Relaxed structures from a DFT study of the As vacancy at the Ga core of the perfect 60° dislocation in GaAs (F-43m)

They can include metastable forms and reference structures, such as a clean host or a free molecule. Learned potentials proposed many of the starting structures, and made any amorphous part.

The defect in the dipole's cell (As287Ga288, charge -1), relaxed in r2SCAN:
575
Lattice="18.9511 -19.7375 -0.8986 22.6495 19.7375 0.508 0 0 16.0337" pbc="T T T"
As 22.947 -3.715 -0.025
Ga 18.322 -2.882 -0.018
Ga 25.24 -2.882 -0.031
Ga 23.162 -6.177 0.13
Ga 30.115 -5.595 0.11
As 16.088 -3.757 0.077
As 20.65 -16.86 0.216
Ga 23.029 -16.027 0.209
As 23.184 -13.564 0.235
Ga 25.547 -12.767 0.248
As 25.589 -10.286 0.224
Ga 20.918 -9.456 0.218
As 20.857 -6.998 0.154
As 27.923 -6.933 0.182
Ga 16.261 -6.197 0.219
Ga 16.144 -16.018 0.28
As 16.277 -13.571 0.333
Ga 18.58 -12.738 0.269
As 18.615 -10.286 0.266
Ga 27.931 -9.43 0.259
Ga 14.063 -9.483 0.388
As 14.006 -7.062 0.39
Ga 11.646 -3.018 0.414
As 11.143 -0.643 0.381
As 11.78 -10.292 0.516
Ga 9.475 -6.37 0.624
Ga 33.621 -2.591 0.626
As 7.163 -7.051 0.73
As 9.474 -3.987 0.746
As 40.447 -0.433 0.678
Ga 36.008 0.51 0.72
As 33.599 -0.186 0.763
Ga 5.181 -2.854 0.881
As 36.481 2.916 0.854
Ga 32.124 3.962 1.023
Ga 34.437 7.039 0.969
As 5.719 -0.438 1.078
Ga 8.143 0.337 1.067
Ga 1.215 0.443 1.057
As 8.827 2.749 1.136
As 32.126 6.352 1.068
As 29.894 3.098 1.154
As 11.317 6.012 1.244
Ga 27.56 7.071 1.238
Ga 29.813 10.278 1.169
Ga 11.362 3.462 1.259
As 25.305 6.203 1.336
Ga 13.652 6.939 1.323
As 13.653 9.461 1.275
As 27.523 9.493 1.26
Ga 25.338 13.589 1.347
Ga 25.427 3.764 1.377
As 18.405 6.151 1.403
Ga 20.711 6.979 1.397
As 20.672 9.441 1.379
Ga 16.001 10.266 1.352
Ga 22.974 10.282 1.352
As 23.034 12.739 1.388
As 16.077 12.755 1.369
Ga 18.436 13.552 1.409
As 25.518 16.041 1.428
As 14.444 -0.543 1.537
As 16.251 2.835 1.453
As 23.203 2.856 1.482
Ga 18.554 3.685 1.48
As 18.67 16.019 1.487
Ga 21.034 16.866 1.479
As 28.229 -0.353 1.65
As 21.356 -0.439 1.727
Ga 16.674 0.387 1.656
Ga 23.619 0.412 1.706
As 19.494 -3.721 2.01
As 26.489 -3.679 1.976
Ga 21.762 -2.883 1.963
Ga 30.228 0.865 2.046
Ga 14.928 -2.929 2.065
Ga 19.544 -16.022 2.231
Ga 22.035 -12.738 2.241
As 22.08 -10.277 2.225
Ga 24.408 -9.458 2.218
As 17.41 -7.017 2.224
As 24.365 -6.988 2.153
As 31.424 -6.782 2.203
Ga 19.688 -6.175 2.152
Ga 26.692 -6.143 2.154
As 17.21 -16.878 2.272
As 19.706 -13.566 2.266
As 29.125 -10.292 2.277
Ga 17.476 -9.463 2.276
Ga 15.174 -12.733 2.354
As 15.191 -10.299 2.378
Ga 12.868 -6.265 2.412
As 12.748 -3.853 2.397
Ga 10.636 -9.522 2.543
Ga 33.823 -6.155 2.454
As 10.612 -7.124 2.6
Ga 36.576 -2.858 2.637
As 34.169 -3.673 2.673
As 37.011 -0.416 2.718
Ga 39.384 0.427 2.699
Ga 6.077 -6.207 2.759
Ga 8.465 -3.092 2.792
Ga 32.533 0.715 2.837
As 6.165 -3.776 2.86
Ga 35.448 3.785 2.887
As 33.156 3.074 2.998
As 35.531 6.208 2.954
Ga 28.362 -2.425 3.089
As 9.052 -0.725 3.093
As 2.286 -0.413 3.055
Ga 4.662 0.441 3.081
As 5.213 2.868 3.109
Ga 7.662 3.631 3.136
Ga 30.991 7.114 3.095
Ga 28.753 3.905 3.171
As 7.765 6.122 3.156
As 28.715 6.313 3.228
Ga 10.146 6.917 3.225
As 30.963 9.516 3.151
Ga 12.482 10.416 3.23
As 12.669 2.71 3.301
As 14.878 6.127 3.348
As 24.112 9.46 3.348
Ga 26.394 10.304 3.281
As 26.429 12.74 3.334
Ga 13.146 0.239 3.418
As 26.568 2.962 3.388
Ga 14.989 3.641 3.414
As 21.881 6.158 3.405
Ga 17.207 6.967 3.394
Ga 24.157 7.011 3.352
As 17.18 9.443 3.367
Ga 19.509 10.26 3.384
As 19.582 12.727 3.41
Ga 21.91 13.565 3.404
Ga 24.453 16.892 3.45
As 19.764 2.857 3.507
Ga 22.039 3.7 3.475
As 22.123 16.023 3.477
Ga 27.048 0.56 3.632
As 17.896 -0.445 3.707
As 24.84 -0.44 3.737
Ga 20.158 0.409 3.695
As 22.953 -3.715 4.009
Ga 18.325 -2.88 3.996
Ga 25.257 -2.913 3.963
Ga 23.165 -6.177 4.138
As 16.091 -3.755 4.088
As 20.655 -16.857 4.226
Ga 23.034 -16.02 4.218
As 23.194 -13.555 4.243
As 25.612 -10.266 4.229
Ga 20.919 -9.457 4.227
As 20.86 -6.998 4.166
As 27.984 -6.895 4.188
Ga 16.262 -6.195 4.229
As 30.5 -3.468 4.216
Ga 16.125 -16.034 4.289
As 16.272 -13.582 4.343
Ga 25.559 -12.754 4.255
Ga 18.577 -12.742 4.278
As 18.615 -10.289 4.276
Ga 27.96 -9.409 4.26
Ga 30.37 -5.99 4.28
Ga 14.063 -9.482 4.398
As 14.007 -7.06 4.399
Ga 11.645 -3.017 4.422
As 11.142 -0.642 4.391
As 11.779 -10.291 4.525
Ga 9.474 -6.369 4.632
Ga 32.927 -2.763 4.645
As 7.162 -7.051 4.738
As 40.454 -0.432 4.693
Ga 35.923 0.449 4.73
As 9.472 -3.986 4.753
As 33.526 -0.327 4.774
Ga 5.18 -2.854 4.89
As 36.463 2.87 4.864
Ga 32.121 3.963 5.031
Ga 34.435 7.04 4.979
As 5.719 -0.438 5.087
Ga 8.143 0.336 5.075
Ga 1.219 0.446 5.069
As 8.828 2.749 5.144
As 32.123 6.353 5.077
As 29.889 3.096 5.157
As 11.317 6.014 5.249
Ga 29.812 10.279 5.178
Ga 11.362 3.463 5.266
Ga 13.65 6.947 5.321
Ga 27.559 7.075 5.25
As 13.647 9.471 5.261
As 27.521 9.495 5.27
Ga 25.434 3.758 5.403
As 18.405 6.152 5.411
As 25.307 6.199 5.354
Ga 20.711 6.98 5.406
As 20.671 9.442 5.388
Ga 15.996 10.272 5.363
Ga 22.974 10.281 5.362
As 23.034 12.738 5.398
As 16.066 12.759 5.37
Ga 18.43 13.55 5.417
Ga 25.337 13.588 5.356
As 25.517 16.04 5.439
As 14.444 -0.543 5.544
As 16.251 2.836 5.46
As 23.208 2.854 5.493
Ga 18.555 3.686 5.487
As 18.694 16.013 5.532
Ga 21.047 16.866 5.504
As 21.369 -0.438 5.738
As 28.276 -0.41 5.661
Ga 16.673 0.387 5.664
Ga 23.637 0.41 5.7
As 19.499 -3.718 6.026
As 26.619 -3.656 6.01
Ga 21.771 -2.882 5.986
Ga 14.926 -2.928 6.073
Ga 29.019 -2.802 6.113
Ga 30.239 0.875 6.074
Ga 19.542 -16.02 6.238
Ga 22.042 -12.731 6.248
As 22.093 -10.267 6.232
Ga 24.426 -9.446 6.222
As 17.413 -7.016 6.234
As 24.394 -6.972 6.153
Ga 19.691 -6.172 6.161
Ga 26.73 -6.13 6.164
As 17.206 -16.881 6.279
As 19.711 -13.563 6.274
As 29.123 -10.309 6.287
Ga 17.477 -9.462 6.285
As 31.498 -6.911 6.328
Ga 15.174 -12.732 6.361
As 15.193 -10.298 6.387
Ga 12.866 -6.265 6.42
As 12.745 -3.853 6.405
Ga 33.87 -6.136 6.486
Ga 10.634 -9.522 6.552
As 10.61 -7.124 6.608
As 34.111 -3.655 6.605
Ga 36.506 -2.865 6.637
As 36.992 -0.429 6.718
Ga 39.368 0.423 6.703
Ga 6.076 -6.209 6.768
Ga 8.464 -3.093 6.799
Ga 32.552 0.715 6.805
As 6.164 -3.777 6.868
Ga 35.45 3.783 6.885
As 33.16 3.074 7.001
As 35.533 6.207 6.96
As 9.051 -0.726 7.101
As 2.288 -0.413 7.066
Ga 4.662 0.44 7.091
As 5.212 2.867 7.118
Ga 7.66 3.627 7.144
Ga 30.989 7.112 7.103
Ga 28.753 3.898 7.175
As 7.764 6.117 7.165
As 28.712 6.307 7.238
Ga 10.143 6.903 7.233
As 30.961 9.514 7.16
As 12.667 2.709 7.308
Ga 12.503 10.313 7.273
Ga 26.393 10.302 7.292
As 26.429 12.739 7.343
Ga 13.144 0.239 7.425
As 26.591 2.903 7.395
Ga 14.987 3.643 7.418
As 14.875 6.129 7.351
As 21.882 6.156 7.414
Ga 17.204 6.966 7.401
Ga 24.158 7.007 7.366
As 17.18 9.442 7.373
As 24.112 9.457 7.359
Ga 19.508 10.26 7.394
As 19.579 12.726 7.42
Ga 21.907 13.565 7.412
As 19.763 2.857 7.516
Ga 22.04 3.697 7.482
As 22.129 16.021 7.497
Ga 24.457 16.891 7.463
Ga 27.085 0.477 7.649
As 17.897 -0.444 7.713
As 24.847 -0.438 7.749
Ga 20.16 0.41 7.699
As 23.019 -3.705 8.005
Ga 18.319 -2.88 8.003
Ga 25.342 -2.883 7.977
Ga 23.184 -6.169 8.14
As 16.086 -3.755 8.096
As 20.652 -16.857 8.233
Ga 23.032 -16.022 8.226
As 25.61 -10.27 8.238
Ga 20.927 -9.451 8.233
As 20.873 -6.99 8.17
As 27.967 -6.919 8.206
Ga 16.258 -6.195 8.235
As 30.39 -3.464 8.24
Ga 16.122 -16.035 8.294
As 16.274 -13.582 8.349
As 23.193 -13.556 8.251
Ga 25.558 -12.759 8.263
Ga 18.578 -12.74 8.285
As 18.621 -10.285 8.282
Ga 27.961 -9.434 8.274
Ga 30.322 -6.007 8.296
Ga 14.062 -9.483 8.405
As 14.004 -7.061 8.406
Ga 11.642 -3.018 8.43
As 11.141 -0.642 8.397
As 11.778 -10.292 8.532
Ga 9.472 -6.37 8.64
Ga 32.904 -2.763 8.568
As 7.161 -7.054 8.747
As 40.445 -0.433 8.697
Ga 35.915 0.443 8.728
As 9.47 -3.988 8.761
As 33.512 -0.326 8.765
Ga 5.184 -2.855 8.9
As 36.46 2.867 8.867
Ga 32.127 3.963 9.033
Ga 34.436 7.039 8.984
As 5.72 -0.439 9.095
Ga 8.143 0.334 9.084
Ga 1.213 0.445 9.075
As 32.124 6.352 9.083
As 8.827 2.746 9.152
As 29.893 3.101 9.166
Ga 29.811 10.276 9.187
Ga 11.36 3.457 9.276
As 11.317 6.005 9.259
Ga 13.657 6.917 9.342
Ga 27.558 7.066 9.26
As 13.666 9.429 9.295
As 27.521 9.488 9.279
Ga 25.45 3.725 9.403
As 18.403 6.151 9.418
As 25.312 6.176 9.36
Ga 20.709 6.978 9.414
As 20.67 9.44 9.396
Ga 16.007 10.262 9.376
Ga 22.972 10.283 9.37
As 16.081 12.749 9.393
As 23.032 12.738 9.406
Ga 18.437 13.551 9.432
Ga 25.337 13.587 9.365
As 25.522 16.039 9.449
As 16.248 2.836 9.466
As 23.21 2.853 9.5
Ga 18.55 3.685 9.494
As 18.666 16.016 9.524
Ga 21.027 16.866 9.512
As 14.441 -0.543 9.55
As 21.366 -0.442 9.741
Ga 16.67 0.389 9.668
Ga 23.631 0.412 9.708
As 28.278 -0.384 9.754
As 19.505 -3.718 10.021
As 26.61 -3.665 10.047
Ga 21.782 -2.885 9.971
Ga 14.921 -2.929 10.079
Ga 28.965 -2.784 10.147
Ga 30.263 0.885 10.072
Ga 19.54 -16.021 10.245
As 22.091 -10.268 10.24
Ga 24.424 -9.451 10.233
As 17.411 -7.016 10.237
As 24.389 -6.976 10.163
Ga 19.688 -6.173 10.161
Ga 26.726 -6.144 10.19
As 17.203 -16.881 10.285
As 19.71 -13.564 10.281
Ga 22.041 -12.732 10.256
As 29.12 -10.318 10.303
Ga 17.477 -9.462 10.29
As 31.487 -6.908 10.323
Ga 15.175 -12.731 10.367
As 15.193 -10.298 10.393
Ga 12.864 -6.267 10.428
As 12.742 -3.854 10.413
Ga 33.859 -6.136 10.489
Ga 10.632 -9.525 10.559
As 10.609 -7.126 10.617
As 34.036 -3.647 10.583
Ga 36.467 -2.864 10.62
As 36.983 -0.432 10.719
Ga 39.364 0.423 10.707
Ga 6.077 -6.209 10.776
Ga 8.466 -3.094 10.809
Ga 32.567 0.724 10.801
As 6.167 -3.778 10.878
Ga 35.456 3.786 10.888
As 33.165 3.08 11.007
As 35.534 6.208 10.967
As 9.052 -0.727 11.11
As 2.287 -0.413 11.071
Ga 4.662 0.439 11.097
As 5.212 2.866 11.125
Ga 30.988 7.107 11.111
Ga 7.659 3.624 11.152
Ga 28.755 3.884 11.193
As 7.762 6.114 11.174
As 28.713 6.296 11.248
Ga 10.143 6.894 11.244
As 30.96 9.509 11.168
As 12.668 2.707 11.317
Ga 12.496 10.306 11.276
Ga 26.394 10.302 11.299
Ga 13.144 0.237 11.433
As 26.591 2.893 11.42
Ga 14.99 3.634 11.433
As 14.881 6.116 11.37
As 21.88 6.155 11.419
Ga 17.207 6.961 11.413
Ga 24.156 7.009 11.362
As 17.184 9.438 11.388
As 24.111 9.457 11.361
Ga 19.511 10.257 11.404
As 19.582 12.724 11.432
As 26.43 12.738 11.351
Ga 21.909 13.563 11.423
As 19.759 2.856 11.52
Ga 22.035 3.696 11.489
As 22.129 16.02 11.496
Ga 24.457 16.891 11.469
As 17.89 -0.445 11.717
Ga 20.152 0.408 11.703
Ga 27.052 0.466 11.722
As 24.816 -0.44 11.765
As 22.979 -3.716 12.006
Ga 18.318 -2.881 12.001
Ga 25.283 -2.881 11.977
Ga 23.162 -6.18 12.144
As 16.086 -3.757 12.098
As 20.653 -16.857 12.24
Ga 23.032 -16.023 12.233
As 25.604 -10.275 12.249
Ga 20.919 -9.457 12.24
As 20.856 -6.997 12.173
As 27.957 -6.92 12.227
Ga 16.259 -6.197 12.242
Ga 16.124 -16.034 12.303
As 23.191 -13.558 12.26
Ga 25.556 -12.763 12.272
Ga 18.576 -12.742 12.292
As 18.615 -10.288 12.289
Ga 27.954 -9.434 12.288
Ga 30.331 -6.026 12.306
As 30.34 -3.464 12.259
As 16.272 -13.582 12.356
Ga 14.06 -9.485 12.412
As 14.004 -7.063 12.414
Ga 11.644 -3.019 12.44
As 11.142 -0.644 12.407
As 11.776 -10.295 12.54
Ga 9.473 -6.371 12.649
Ga 32.864 -2.722 12.559
As 40.448 -0.433 12.698
Ga 35.93 0.448 12.734
As 7.162 -7.053 12.756
As 9.472 -3.988 12.771
As 33.516 -0.312 12.767
Ga 5.184 -2.855 12.907
As 36.461 2.872 12.874
Ga 32.121 3.95 13.043
Ga 34.432 7.036 12.991
As 5.72 -0.439 13.103
Ga 8.143 0.334 13.092
Ga 1.216 0.445 13.08
As 32.121 6.342 13.092
As 8.827 2.746 13.161
As 29.893 3.066 13.18
Ga 29.812 10.277 13.195
Ga 11.362 3.456 13.284
As 11.317 6.005 13.27
Ga 13.654 6.926 13.35
Ga 27.559 7.068 13.266
As 13.656 9.443 13.308
As 27.522 9.49 13.286
Ga 25.43 3.756 13.4
As 18.406 6.147 13.428
As 25.304 6.198 13.36
Ga 20.711 6.976 13.422
As 20.674 9.439 13.405
Ga 16 10.266 13.382
Ga 22.975 10.28 13.376
As 23.037 12.736 13.413
As 16.066 12.758 13.402
Ga 18.428 13.547 13.439
Ga 25.34 13.588 13.372
As 16.251 2.832 13.479
As 23.202 2.855 13.505
Ga 18.553 3.682 13.504
As 18.661 16.014 13.499
As 25.522 16.039 13.455
Ga 21.03 16.867 13.506
As 14.443 -0.544 13.56
As 21.345 -0.44 13.746
Ga 16.673 0.385 13.68
Ga 23.605 0.412 13.729
As 28.256 -0.452 13.787
As 19.487 -3.722 14.025
As 26.486 -3.709 14.038
Ga 21.755 -2.884 13.979
Ga 14.926 -2.929 14.088
Ga 30.233 0.838 14.099
As 22.077 -10.279 14.248
Ga 24.405 -9.469 14.243
As 17.409 -7.018 14.247
As 24.344 -7 14.166
Ga 19.687 -6.176 14.173
Ga 26.667 -6.185 14.206
Ga 28.835 -2.955 14.176
As 17.207 -16.878 14.293
Ga 19.543 -16.023 14.253
As 19.705 -13.567 14.29
Ga 22.034 -12.74 14.265
As 29.115 -10.31 14.315
Ga 17.475 -9.463 14.299
Ga 15.174 -12.733 14.375
As 15.19 -10.299 14.401
As 31.44 -6.865 14.377
Ga 12.867 -6.267 14.437
As 12.747 -3.854 14.422
Ga 33.826 -6.163 14.509
As 34.067 -3.655 14.543
Ga 10.635 -9.524 14.568
As 10.611 -7.126 14.625
Ga 36.529 -2.855 14.612
As 37.002 -0.418 14.727
Ga 39.382 0.426 14.713
Ga 6.078 -6.208 14.784
Ga 8.466 -3.093 14.818
Ga 32.56 0.72 14.797
As 6.167 -3.777 14.886
Ga 35.451 3.787 14.894
As 33.16 3.077 15.02
As 35.531 6.209 14.974
As 9.053 -0.726 15.119
As 2.285 -0.413 15.079
Ga 4.661 0.44 15.105
As 5.21 2.866 15.134
Ga 30.99 7.109 15.119
Ga 7.659 3.626 15.16
Ga 28.757 3.89 15.195
As 7.761 6.116 15.184
As 30.962 9.511 15.176
As 12.669 2.708 15.327
As 28.715 6.301 15.252
Ga 10.142 6.903 15.252
Ga 12.483 10.347 15.287
Ga 26.395 10.304 15.306
Ga 13.147 0.238 15.444
As 26.571 2.945 15.403
Ga 14.989 3.639 15.441
As 14.878 6.125 15.378
As 21.881 6.156 15.429
Ga 17.207 6.963 15.419
Ga 24.154 7.014 15.372
As 17.183 9.44 15.391
As 24.112 9.46 15.371
Ga 19.511 10.258 15.41
As 19.583 12.725 15.436
As 26.431 12.74 15.359
Ga 21.911 13.563 15.427
As 19.761 2.856 15.531
Ga 22.036 3.697 15.499
As 22.124 16.022 15.498
Ga 24.454 16.892 15.473
As 17.892 -0.447 15.731
Ga 20.153 0.409 15.719
Ga 27.013 0.54 15.682
As 24.803 -0.43 15.762
